Simulation summary

Ba5Ga5Pb in P-6m2, r2SCAN structure; PBEsol; ballistic conductance per area (across the (0001) plane) 0.190 ×10¹⁵ S/m²; ballistic conductance per area (across the (10-10) plane) 0.185 ×10¹⁵ S/m²; ballistic conductance per area (across the (11-20) plane) 0.196 ×10¹⁵ S/m²; ballistic conductance per area (across the (10-11) plane) 0.201 ×10¹⁵ S/m²
m-HfO$_2$, Tc atom occupying a Hf lattice site, net magnetization 3 μB (q = 0), 2 μB (q = -1); DD-r²SCAN (remark: from an extrapolated curve; such barriers missed their lab check, and real ones can be far lower); classical capture barrier from the configuration-coordinate curves (electron capture at charge 0) 0.49 eV
Al(C$_2$H$_5$)$_3$I(ads) → Al(C$_2$H$_5$)$_2$I(ads) + C$_2$H$_5$(ads) on γ-TiAl(110) with Al termination; r²SCAN+rVV10//rev-vdW-DF2 (remark: this method puts whole depositions too far uphill; the slab's lower magnetic state isn't used); reaction energy (each species adsorbed separately) -0.47 eV
beta-Si$_3$N$_4$, Ti in an interstitial position, spin state with total moment 2 μB for defect charge 0 and 1 μB for defect charge -1, metastable form of the defect at charge 0; HISS (remark: one charge is never the lowest (negative U)); mass-weighted displacement ΔQ between the charge states (0/-1) 2.97 amu^½ Å; largest displacement of an atom between the charge states (0/-1) 0.40 Å
V_S defect in a suspended 1T-SnS$_2$ monolayer; HSE06; highest stable charge 2 e; lowest stable charge 0.00 e
wurtzite AlN, Re atom occupying an Al lattice site, charge state 0; r²SCAN; Bader charge of N (mean over 3 atoms 2.0 Å from the defect's centre) -2.09 e; Bader charge of N (one atom 2.2 Å from the defect's centre) -2.15 e; Bader charge of N (one atom 2.6 Å from the defect's centre) -2.36 e; Bader charge of Al (mean over 3 atoms 2.8 Å from the defect's centre) 2.40 e; Bader charge of Al (mean over 6 atoms 3.2 Å from the defect's centre) 2.40 e; Bader charge of Al (one atom 3.4 Å from the defect's centre) 2.40 e
amorphous oxide of In and Zn in the atomic ratio 5:1, O atom (bonded to 4 In at 2.13 to 2.27 Å), sample 1, generated by quenching, no defect introduced; LAK on r²SCAN geometries (remark: such values missed their lab check; a learned potential made the glass); quadrupole coupling C_Q of ¹⁷O 4.38 MHz
(2×1) Si$_{0.5}$Ge$_{0.5}$(100) with one hydrogen atom chemisorbed on each atom of the surface dimers, etch step (*Ge)(*GeH)(*Si)SiH + H2O2(g) → (*Ge)(*GeH)SiH(OH) + *Si(OH) (H2O2 breaking the Si-Si back bond), initial d(Si–H) = 1.49 Å, d(Si–Si) = 2.36 Å, d(Si–Ge) = 2.40 and 2.45 Å at the reacting Si, 2.36 Å bond cleaved, 1.22 nm² supercell; HSE06-D3(BJ)//r²SCAN+rVV10 (remark: not checked against measurements; one random arrangement of the alloy); reaction energy (from the separated reactants to the product) -4.10 eV
As on the Si site at the coincidence interface between tetragonal MoSi$_2$(110) and Ta-terminated TaN(0001) in the WC structure, 1 solute per 0.71 nm², 4:9 surface unit cell match, twist angle 0.1°, TaN strain 2.8% and 2.5%; r²SCAN (remark: this method missed its lab check; an idealized interface, with no sites tried inside the TaN; the host has moments that may be an artifact; the conductor would break within itself first); Rice-Wang change in the work of separation per solute atom (negative if embrittling) (solute on the TaN fracture surface) -2.46 eV; change in the work of separation per area (solute on the TaN fracture surface) -0.56 J/m²
methylated amorphous SiO2 (a model of SiOCH), with 2.8 Si-CH3 and 1.4 OH per nm², reaction MeSO3H → O3SMe* + H* (by O-H scission, opening one of the surface's Si-O bonds; MeSO3H = methanesulfonic acid), 1.45 nm² cell; HSE06-D3(BJ)//r²SCAN+rVV10 (remark: r2SCAN+rVV10 missed its lab check on barriers; one patch of a glass that a learned potential made; the slab may have a lower form); activation barrier (from the adsorbed state) 1.54 eV; transition-state energy (relative to the separated reactants) 0.47 eV
gas-phase ion-pair formation e⁻ + ZrF4(SMe2) → ZrF4⁻ + Me2S⁺ + e⁻; PBE0-D3(BJ)//ωB97X-D3(BJ) (remark: not checked against measurements); thermochemical threshold energy at 0 K 8.60 eV
aqueous [Ru(H2P2O7)(H2O)5]⁺, octahedral, doublet, ligand bound by 1 phosphoryl O, protonated at phosphoryl O ×2; ligand, in any protonation state: pyrophosphate; ωB97M-V/SMD//B3LYP-D4 with 12 explicit outer waters; total intrinsic atomic orbital charge on the outer waters 0.51 e
Ni(EtCp) adsorbed on Ni/Si-terminated NiSi(111); rev-vdW-DF2; net Bader charge on the adsorbate -0.26 e; work function change on adsorption (one adsorbate per 1.16 nm²) -0.68 eV; highest harmonic wavenumber of the adsorbate 3142 cm-1
Al(CH3CH(CH2)CH3)I adsorbed on Al/Sc-terminated Al3Sc(111); rev-vdW-DF2; shortest bond from adsorbate Al to surface Al 2.63 Å; shortest bond from adsorbate Al to surface Sc 3.08 Å; shortest bond from adsorbate I to surface Sc 2.97 Å; Al-C bond length within the adsorbate 1.99 Å; longest C-C bond length within the adsorbate 1.54 Å; Al-I bond length within the adsorbate 2.73 Å
NiSi$_2$ (331) surface, fluorite structure, unreconstructed, terrace ending in a whole Si-Ni-Si layer, vicinal to (111), third lowest-energy edge termination in PBEsol at midway chemical potentials, whose least coordinated atom is Si with 4 neighbours, with 1 more Si atom per period than the crystal and its terraces would have; r²SCAN+rVV10 on rescaled PBEsol geometries (remark: not checked against measurements); work function 5.06 eV
H loss from adsorbed cyclo[CH$_2$CH$_2$CH$_2$CH$_2$CH] to give adsorbed cyclo[CH$_2$CH$_2$CH$_2$CHCH] and adsorbed H on Sc/Si-terminated ScSi(010) (axes ordered c < a < b); RPBE//rev-vdW-DF2 (remark: the program warned about an electronic state); activation barrier from the adsorbed reactant 0.69 eV
a-InGaZnO$_4$ with interstitial H, avg. over sites; r²SCAN + transition-state theory (remark: a learned potential made the glass; not checked against measurements); log10 of the lowest-barrier hop's rate per second (charge +1, the proton moves to another O, at 100 °C) 5.2; log10 of the lowest-barrier hop's rate per second (charge +1, the proton moves to another O, at 250 °C) 7.5; log10 of the lowest-barrier hop's rate per second (charge +1, the proton moves to another O, at 400 °C) 8.7
BaRh3Pb6 in Cmcm, r2SCAN structure, axes c < a < b; LAK; mean Fermi velocity 5.25 ×10⁵ m/s
H adatom on Br-terminated Si(100)-(2×1) (one Br per dimer atom), at an adsorbate coverage of 0.85 per square nanometre; rev-vdW-DF2//r²SCAN+rVV10 (remark: not checked against measurements; a bond of the surface opens); adsorption energy (negative if bound) -1.30 eV; adsorption energy (against half a free H2 molecule) 1.12 eV
Mo (110), bare, reaction [C5H4N]* + Ru(tmm)(CO)3 → [C5H4N]Ru(tmm)(CO)2* + CO (Ru(tmm)(CO)3 = tricarbonyl(trimethylenemethane)ruthenium) at a full inhibitor layer of pyridine (bound by pyridine → C5H4N* + ½ H2; 4.6 per nm²), 1.54 nm² supercell, gas pressure 10 Pa; transition-state theory on optB88-vdW//r²SCAN+rVV10 (remark: not checked against measurements; from a constrained structure, not a true saddle; the final products' energy is unknown; with estimated vibrations); log10 of the net rate per site in s⁻¹, ignoring competing reactions (150 °C) -52.4; log10 of the net rate per site in s⁻¹, ignoring competing reactions (250 °C) -43.0; log10 of the net rate per site in s⁻¹, ignoring competing reactions (350 °C) -36.5
bare CoSi2(111), ending in a Si-Co-Si trilayer, surface Co atom (bonded to 7 Si, and to Ti of the adsorbate; 0.4 Å below the adsorbate-free surface's top heavy atom) beside intact adsorbed TiCl4, coverage 0.91 per nm²; PBEsol ΔSCF on r²SCAN+rVV10 geometries (remark: its lab check passed, but had no case like this; its calibration, in a metal, may not carry over; at best metastable, as a reacted form is lower); core-level Co 2p3/2 binding energy (from the Fermi level, calibrated to one measured line) 778.78 eV
one Al atom on free-standing 1L 1H-MoS$_2$ with a 21.8°-misoriented 5-7 tilt boundary with S-S bonds; HSE06+rVV10 on r²SCAN+rVV10 geometries (remark: the same calculation in r2SCAN+rVV10 missed its lab check); binding energy (at its deepest site, against the free atom, positive if bound) 4.44 eV; energy relative to an adatom on the pristine sheet (at its deepest site) -2.76 eV
gas-phase dissociative electron attachment e⁻ + Nb(NtBu)F2 → Nb(NtBu)F + F⁻; B2GP-PLYP-D3(BJ)//ωB97X-D3(BJ) (remark: not checked against measurements); thermochemical threshold energy at 0 K 3.09 eV
AlNi in Pm-3m, cubic, vacancy-mediated migration of Ge, substituting for Ni, as a complex with a vacant Ni site; r²SCAN (remark: not checked against measurements); solute-vacancy binding energy (positive if they attract) 0.12 eV
β-Ga2O3 (C2/m) with Y on 4.17% of the Ga sites (1.6×10²¹ cm⁻³), periodic array of neutral dopants, site beside 6 O, at the undoped r2SCAN lattice, site symmetry m, no spin-orbit coupling; HSE06 on r²SCAN geometries (remark: this method missed its lab check); computed change in the band gap on doping (between the host-like band edges) 0.161 eV
HfCp2Me2 adsorbed on bare monoclinic WO3(001), 0.92 intact molecules per nm²; r²SCAN+rVV10 (remark: not checked against measurements; at best metastable, as a reacted form is lower in r2SCAN+rVV10); adsorption energy (negative if bound) -1.13 eV
the gas-phase reaction SnCl3(NMe2) → SnCl3 + NMe2; a collision-limit estimate on CCSD(T)//PBE0-D3(BJ) (remark: not checked against measurements); log10 of an upper bound on the high-pressure rate constant in s⁻¹ (200 °C) -8.7; log10 of an upper bound on the high-pressure rate constant in s⁻¹ (300 °C) -3.8; log10 of an upper bound on the high-pressure rate constant in s⁻¹ (400 °C) -0.3
hydroxylated m-ZrO$_2$(-111) with 4.5 bridging OH/nm², reaction Mo(C6H6)2 → Mo(C6H6)* + C6H6, 1.33 nm² supercell, gas pressure 10 Pa; transition-state theory on optB88-vdW//r²SCAN+rVV10 (remark: r2SCAN+rVV10 missed its lab check on sticking probabilities; a lower path may exist; a structure isn't fully relaxed; from a constrained structure, not a true saddle; with estimated vibrations); log10 of the reaction probability per collision (250 °C) -17.0
La/Ta co-doped tetragonal Hf$_{0.5}$Zr$_{0.5}$O$_2$ (P42/nmc) with 6.25% La and 6.25% Ta on the cation sites, zero pressure, one Hf$_{14}$Zr$_{14}$La$_2$Ta$_2$O$_{64}$ SQS; HSE06 on r²SCAN+rVV10 geometries (remark: the same calculation in r2SCAN+rVV10 missed its lab check); energy relative to the polar Pca21 phase 27.7 meV per formula unit
V_O near the a-La$_2$O$_3$/a-SiO$_2$ interface, 6.1 Å into the amorphous La2O3 from interface 1, total charge +1, reaction: H in the O vacancy → the vacancy + H on a nearby anion; r²SCAN (remark: one path at one site in one model; a lower spin state wasn't relaxed; not checked against measurements); forward barrier 2.31 eV; reverse barrier 0.53 eV; reaction energy (final less initial state) 1.78 eV
interstitial H in amorphous In-Ga-Zn oxide (In:Ga:Zn = 1:4:1), 174-atom sample no. 3; HSE06 (remark: a learned potential made the glass; the activation energy is too high, to judge by measurements); long-range migration barrier from the deepest site (charge +1) 1.35 eV
single gas-phase pair of neutral P and Rh atoms, b = 0 trajectory on the lowest electronic state found, as a function of relative translational energy; scalar-relativistic ωB97M-V (remark: not checked against measurements); distance of closest approach (at 1000 eV) 0.538 Å; distance of closest approach (at 3000 eV) 0.3669 Å